Fe4O5 (space group Cmcm); r2SCAN+U; mass density 5.55 g/cm^3; energy above the lowest-energy combination of other phases 67 meV per atom
Li2CuAsO4 (space group Pc); r2SCAN meta-GGA; mass density 4.12 g/cm^3; atomization energy per atom 4.28 eV per atom
cubic Li-Sc-Co compound LiScCo4 (space group F-43m, no. 216); r2SCAN meta-GGA; mass density 6.11 g/cm^3; atomization energy per atom 4.17 eV per atom; density of states at the Fermi energy 0.664 per eV per atom
CaSnO3 (space group Pnma); r2SCAN meta-GGA; mass density 5.55 g/cm^3; energy above the lowest-energy combination of other phases -24 meV per atom; atomization energy per atom 5.27 eV per atom [experiment: density 5.572 g/cm³ (perovskite type, X-ray cell volume)]
monoclinic calcium zirconium fluoride CaZrF6 (space group P21/m, no. 11); r2SCAN+rVV10; mass density 4.34 g/cm^3; atomization energy per atom 5.89 eV per atom
hexagonal CdBaOSe (space group P63mc, no. 186); r2SCAN+rVV10; mass density 5.73 g/cm^3; energy above the lowest-energy combination of other phases -36 meV per atom; atomization energy per atom 4.17 eV per atom
orthorhombic Th-Rh-Sn compound ThRhSn (space group Pnma, no. 62); r2SCAN meta-GGA; mass density 11.01 g/cm^3; energy above the lowest-energy combination of other phases 95 meV per atom; atomization energy per atom 5.76 eV per atom; density of states at the Fermi energy 0.85 per eV per atom
GdNi2Al3 (space group P6/mmm); r2SCAN meta-GGA; mass density 6.21 g/cm^3; energy above the lowest-energy combination of other phases 23 meV per atom; atomization energy per atom 4.65 eV per atom; density of states at the Fermi energy 0.49 per eV per atom
Sc2MgH6 (space group P-3m1); r2SCAN meta-GGA; mass density 2.48 g/cm^3; energy above the lowest-energy combination of other phases 35 meV per atom; atomization energy per atom 3.20 eV per atom; density of states at the Fermi energy 0.32 per eV per atom
tetragonal Zn3Ba2As2O2 (space group I4/mmm, no. 139); r2SCAN+rVV10; mass density 6.37 g/cm^3; energy above the lowest-energy combination of other phases -5 meV per atom; atomization energy per atom 3.87 eV per atom
tetragonal chromium sulfide Cr3S4 (space group I41/amd, no. 141); r2SCAN meta-GGA; mass density 3.71 g/cm^3; energy above the lowest-energy combination of other phases 20 meV per atom; atomization energy per atom 4.18 eV per atom; density of states at the Fermi energy 0.33 per eV per atom [experiment: Cr3S4 (brezinaite, C2/m): density 4.12 g/cm³]
tetragonal calcium cobalt silicide CaCoSi (space group P4/nmm, no. 129); r2SCAN meta-GGA; mass density 3.68 g/cm^3; energy above the lowest-energy combination of other phases 10 meV per atom; atomization energy per atom 4.30 eV per atom; density of states at the Fermi energy 0.46 per eV per atom
LiYTe2 (space group I41/amd); r2SCAN+rVV10; mass density 5.10 g/cm^3; atomization energy per atom 4.25 eV per atom
monoclinic Nb4Te17I4 (space group C2/c, no. 15); r2SCAN+rVV10; mass density 5.85 g/cm^3; energy above the lowest-energy combination of other phases 4 meV per atom; atomization energy per atom 3.38 eV per atom
CaEu2H6 (space group P-62m); r2SCAN+rVV10; mass density 5.18 g/cm^3; energy above the lowest-energy combination of other phases 4 meV per atom; atomization energy per atom 3.04 eV per atom
orthorhombic PbB2O3F2 (space group Pba2, no. 32); r2SCAN+rVV10; mass density 6.20 g/cm^3; atomization energy per atom 5.86 eV per atom
tetragonal potassium palladium bromide K2PdBr4 (space group P4/mmm, no. 123); r2SCAN meta-GGA; mass density 3.51 g/cm^3; energy above the lowest-energy combination of other phases -27 meV per atom; atomization energy per atom 2.94 eV per atom [experiment: density 3.559 g/cm³]
MgS2O7 (space group P-1); DFT (PBE); mass density 2.34 g/cm^3; energy above the lowest-energy combination of other phases -71 meV per atom; atomization energy per atom 4.59 eV per atom
hexagonal chromium nickel arsenide CrNiAs (space group P-62m, no. 189); r2SCAN meta-GGA; mass density 7.62 g/cm^3; energy above the lowest-energy combination of other phases -67 meV per atom; atomization energy per atom 4.01 eV per atom; density of states at the Fermi energy 0.26 per eV per atom
tetragonal bismuth iodide BiI3 (space group P42/m, no. 84); DFT (PBE); mass density 5.96 g/cm^3; energy above the lowest-energy combination of other phases 237 meV per atom; atomization energy per atom 1.87 eV per atom [experiment: BiI3 (R-3): density 5.778 g/cm³ (293 K), cohesive energy 1.62 eV per atom (heats of formation)]
triclinic BiXeF7 (space group P1, no. 1); r2SCAN+D4; mass density 4.78 g/cm^3; energy above the lowest-energy combination of other phases 49 meV per atom
KCeS2 (space group R-3m); r2SCAN meta-GGA; mass density 3.55 g/cm^3; energy above the lowest-energy combination of other phases -147 meV per atom; atomization energy per atom 4.84 eV per atom
SrCuSF (space group P4/nmm); r2SCAN meta-GGA; mass density 5.01 g/cm^3; energy above the lowest-energy combination of other phases -17 meV per atom; atomization energy per atom 4.69 eV per atom
eitelite Na2MgC2O6; r2SCAN+rVV10; mass density 2.81 g/cm^3; energy above the lowest-energy combination of other phases -9 meV per atom; atomization energy per atom 5.40 eV per atom [experiment: density 2.737 g/cm³ (eitelite)]